Simulation summary

Compound	Symmetry	System	Method	Remark	⁸⁹Y principal hyperfine coupling constant (smallest in magnitude) [MHz]	Intermediate-magnitude principal component of A(⁸⁹Y) [MHz]	⁸⁹Y HFC principal value (largest in magnitude) [MHz]
cubic Y<sub>2</sub>O<sub>3</sub>	Ia-3	native oxygen interstitial adjacent to zirconium replacing yttrium, charge 0, spin 1/2, on the Y site with 6 O at a mean 2.28 Å, about C1 symmetry, nucleus: Y with 7 O at 2.24 to 2.48 Å, 2.3 Å from the atom with the most spin	DFT-HSE06	this charge is never the stable one; the isotropic part lacks core polarization	6.45	8.19	8.77
α-Al<sub>2</sub>O<sub>3</sub>	R-3c	yttrium replacing aluminum adjacent to carbon replacing aluminum, charge 0, spin 1/2, about C1 symmetry, nucleus: Y with 7 O at 1.98 to 2.98 Å, part of the defect, 3.19 Å from the atom with the most spin	DFT-HSE06	the isotropic part lacks core polarization	-7.70	-7.77	-9.77